First-principles data

When AlH2I adsorbed on Al/Ni-terminated NiAl(110) is calculated with r2SCAN+rVV10//rev-vdW-DF2 (remark: the same calculation in rev-vdW-DF2 missed its lab check on binding energies), the harmonic Gibbs free energy of adsorption at 10 Pa and 200 °C is -1.13 eV, the harmonic Gibbs free energy of adsorption at 10 Pa and 300 °C is -0.87 eV and the harmonic Gibbs free energy of adsorption at 10 Pa and 400 °C is -0.60 eV. When the reaction Si-O + HF → Si-F + H-O of one molecule with one Si-O bond in OSG (SiCOH) with one methyl group per three Si atoms (modeled as Si30C10O55H30) (single typical site: bond length 1.61 Å, Si under attack with 4 O neighbors, departing O with 2 Si neighbors and a bond angle of 132°) is calculated with PBE0-D3(BJ) on r2SCAN+rVV10 geometries (remark: barely checked against measurements; the glass is a bond-switching model; probably about 0.2 eV too low, to judge by coupled cluster on molecules; the highest of 2 saddles), the E(TS) − E(free molecule) − E(empty glass) is 1.09 eV and the activation energy relative to the molecule's lowest-energy state next to the bond is 1.46 eV. When the reaction CH2CH* → C2H2* + H* on Al-terminated RuAl(100) is calculated with RPBE//rev-vdW-DF2, the forward barrier E_a,fwd, referenced to the adsorbed reactant is 1.26 eV. When the reaction SiCl* + H* → HCl* + Si* on Ni-terminated δ-Ni2Si(100) (axes b < a < c) is calculated with harmonic transition-state theory on r2SCAN+rVV10//rev-vdW-DF2 (remark: the same calculation in rev-vdW-DF2 missed its lab check on barriers), the log10(k_f/s⁻¹) at 200 °C, per site at unit coverages is -0.6, the log10(k_f/s⁻¹) at 300 °C, per site at unit coverages is 1.7 and the log10(k_f/s⁻¹) at 400 °C, per site at unit coverages is 3.4. We ran r2SCAN with HSE06 band edges + a hydrogenic model with r2SCAN's band mass on arsenic at the carbon position in 3C-silicon carbide (remark: this method missed its lab check) and found that its transition level ε(+/0) measured from the VBM is 2.19 eV and its transition level ε(+/0) measured down from the CBM is 0.04 eV. In experiments on SiC (4H, P63mc), the defect level below the conduction band is 66.8 meV (for As, donor, hexagonal site) and the defect level below the conduction band is 67 meV (for As, donor, hexagonal site, Hall effect). When an ordered monolayer of the thiol C12H26S (R-SH → RS* + H*, R = dodecyl, H* on a surface anion) on bare m-HfO2(-111) surface (4.58 molecules/nm², 2 per cell) is calculated with BEEF-vdW on rev-vdW-DF2 geometries (remark: this kind of calculation missed its lab check; such changes were mostly too negative; protons moved, so the layer isn't quite the equation's product), the ΔΦ (vacuum level shift, no band bending) is -0.65 eV. When an O atom (bonded to 1 In, 2 Ga and 1 Zn; 2.97 Å from the defect) at interstitial H (charge -1; as a hydroxyl; nearest metals Zn at 2.4 Å, In at 2.7 Å, In at 2.8 Å, Ga at 2.9 Å and In at 3.1 Å) in a-In–Ga–Zn–O with cation ratio In:Ga:Zn = 2:2:1 is calculated with r²SCAN (remark: not checked against measurements; a learned potential made the glass; metals trap two of the electrons, and in HSE06 such forms are almost never as stable as charge +1; without the cell's charged background, about 0.2 eV higher per unit of positive charge; with the core hole its sign may differ), the O 1s binding energy shift in the initial-state approximation, relative to the O mean in the pristine film is 0.14 eV and the change in the atom's initial-state O 1s binding energy on introducing the defect is -0.15 eV. When the reaction In* + 3 F* + 2 CH4(g) → In vacancy + InF(CH3)2(g) + 2 HF(g) at a top In atom (originally bonded to 6 F) on (01-12) facet of InF3 (1.17 nm² supercell) is calculated with rev-vdW-DF2//r2SCAN+rVV10 (remark: r2SCAN+rVV10 missed its lab check on which materials etch), the energy of the overall reaction per atom removed is 5.50 eV.